Calculated properties

| Compound | Case | Theory | Remark | Peroxide formation energy per added O, referenced to the clean slab and O2 (negative = exothermic) [eV] |
|---|---|---|---|---|
| Pca2_1 ZrO2 (011) slab in vacuum (8 cation layers) | polar axis c, with 1 × (O added as a peroxide) on each face per 38 Å² cell, faces named by its polarization as cut | HSE06 on r2SCAN+rVV10 geometries | not checked against measurements; the film left that phase as it relaxed, and what it became depends on the search; rough, as the bare film leaves this phase | 0.281 |